First-principles data

In experiments on ZrSe2 (hexagonal, P-3m1), the density is 5.48 g/cm³. According to optB86b-vdW, zirconium diselenide (ZrSe2) in Fd-3m, no. 227 has a density of 5.39 g/cm³, an energy above competing phases of 12 meV/atom and a states at Fermi level of 0.02 per eV per atom.